Computed values

[HSE06 on r²SCAN geometries] Sb-doped InGaZnO4 (R3m, 11.1% of Zn sites substituted, 1.4×10²¹ cm⁻³), crystal with Ga and Zn in separate layers, periodic array of neutral dopants, at the undoped r2SCAN lattice, site symmetry m, no spin-orbit coupling (remark: not checked against measurements; another form is close in energy, and other methods may prefer it): calculated ⟨E⟩ − E_VBM of the Sb s gap level = 1.80 eV, calculated Sb s gap-state band bottom, measured from the valence-band maximum = 1.73 eV, calculated E_top − E_VBM of the Sb s in-gap band = 1.88 eV, f_occ of the Sb s in-gap level = 100 %, Sb-atom weight of the Sb s gap level = 32 %